Simulation summary

crystal & symmetry & system & method & result \\
\hline
BaPTe3 & P21/c & interstitial H & the study of a defect (r2SCAN+rVV10, against HSE06's band edges) & defect's formation energy in mid-gap, under the growth that favours it 1.74 eV \\
CeP2 & P21/c & (10-2) surface & r2SCAN+rVV10 & work function 4.1 eV \\
GaP doped to 10^19.3 cm⁻³ with beryllium, grown at 1000 °C in 10^−1 bar of hydrogen with the anion chemical potential a fraction 0.5 of the way from the anion-poor to the anion-rich limit, and subsequently annealed at 475 °C & - & - & our DFT code (r2SCAN) & log10 of the holes per cm³ 19.30; supersaturation -0.520 eV \\
GaSb, doped with 10^19.62 cm⁻³ Be, grown at 400 °C with anion share 0.6 & - & - & VASP (PBEsol with hybrid band edges) & log10 of the holes per cm³ 19.62; log10 of the compensating charge per cm³ 14.22; supersaturation 0.0870 eV \\
LiAl(CO$_3$)$_2$ & R$\bar{3}$ & compare: mixture & RPBE & band gap in RPBE 4.74 eV \\
TiTaS$_4$ & Cm & - & r2SCAN+rVV10 & volume 20 Å³ per atom \\
MgAl$_3$C$_3$ & P6$_3$/mmc & - & r²SCAN & magnetic moment 0.1 μB per atom \\
ZrO(SO4) & C2/c & - & r²SCAN & formation energy -2.4 eV per atom \\